DFT results

PdInO₂ (space group No. 194); r2SCAN meta-GGA; enthalpy of formation: -1.15 eV/atom
SrAgSi3 (space group I4mm); r2SCAN meta-GGA; enthalpy of formation: -0.18 eV/atom
In₂AlGa₃As₄P₂ (space group No. 8); r2SCAN meta-GGA; enthalpy of formation: -0.43 eV/atom
NaAcPb₂Se₄ (space group No. 139); r²SCAN+SOC; enthalpy of formation: -1.30 eV/atom
TaAlIr3 (space group Cmcm); r2SCAN meta-GGA; enthalpy of formation: -0.63 eV/atom
Li₂Ca₂AsP (space group No. 115); DFT (PBEsol); enthalpy of formation: -0.97 eV/atom
Ba₂Pt (space group No. 166); HSE06 hybrid DFT (remark: doubtful: it includes the strain energy of another functional's geometry); enthalpy of formation: -0.71 eV/atom
HfCu₂ (space group No. 191); HSE06 hybrid DFT (remark: doubtful: it includes the strain energy of another functional's geometry); enthalpy of formation: -0.06 eV/atom
Ag₄SnSb (space group No. 99); r2SCAN meta-GGA; enthalpy of formation: 0.06 eV/atom
Mg₂AgInSe₄ (space group No. 121); PET-OMAD-S (machine-learned potential); enthalpy of formation: -0.78 eV/atom
Cd₃Zn₂S₅ (space group No. 119); DFT (PBEsol); enthalpy of formation: -0.70 eV/atom
ScYO₃ (space group No. 148); r2SCAN meta-GGA; enthalpy of formation: -3.86 eV/atom
ZrTiPd₂Cu₂In₂ (space group No. 115); HSE06 hybrid DFT; enthalpy of formation: -0.54 eV/atom
La2AlGa (space group Amm2); MACE-MPA-0 (machine-learned potential); enthalpy of formation: -0.49 eV/atom
SbNTe (space group No. 14); PBEsol+D3; enthalpy of formation: 0.07 eV/atom
Sr2Sn3O8 (space group C2/m); r2SCAN meta-GGA; enthalpy of formation: -2.32 eV/atom
La₂Ir₂Zn (space group No. 71); HSE06 hybrid DFT (remark: doubtful: it includes the strain energy of another functional's geometry); enthalpy of formation: -0.73 eV/atom
WNi (space group No. 123); DFT-LDA; enthalpy of formation: 0.03 eV/atom
SrRhP (space group No. 187); DFT (PBEsol); enthalpy of formation: -0.93 eV/atom
Hf₂PtSe₆ (space group No. 148); r²SCAN+D3(BJ)+SOC (remark: doubtful: it includes the strain energy of another functional's geometry); enthalpy of formation: -1.10 eV/atom
CsAuPbTe₂ (space group No. 67); optB88-vdW; enthalpy of formation: -0.57 eV/atom
CaAuAgGe₂ (space group No. 119); HSE06 hybrid DFT; enthalpy of formation: -0.37 eV/atom
CaLaSe₂ (space group No. 123); DFT-LDA; enthalpy of formation: -2.04 eV/atom
ZrCu₂Ga (space group No. 225); rMS-RPBEl; enthalpy of formation: -0.36 eV/atom